When the cesium silver uranium sulfide Cs2Ag2US4 [C2/m, no. 12] is calculated with r²SCAN+rVV10, the magnetisation is 0.097 T.
When CsNpAs2O8 [P-3, no. 147] is calculated with r²SCAN+U, the magnetisation is 0.10 T.
When HfMo3Fe8 intermetallic [P3m1, no. 156] is calculated with r²SCAN, the magnetisation is 1.49 T and the spin polarisation at Fermi level is 16 %.
We ran r²SCAN on Ca2Ni12Cu5 intermetallic [R-3m, no. 166] and found that its magnetisation is 0.28 T and its spin polarisation at Fermi level is -72 %.
When AmCN2Cl [P2_1/m, no. 11] is calculated with r²SCAN, the magnetisation is 0.93 T.
When Rb3NaU2S6 [C2/m] is calculated with r²SCAN+rVV10, the magnetisation is 0.14 T and the spin polarisation at Fermi level is 100 %.
We ran r²SCAN on Co5NiPt4 intermetallic [Pmmm, no. 47] and found that its magnetisation is 1.13 T and its spin polarisation at Fermi level is -52 %.
We ran r²SCAN on ScCoSr2PO3 [P4/nmm, no. 129] and found that its magnetisation is 0.059 T and its spin polarisation at Fermi level is 35 %.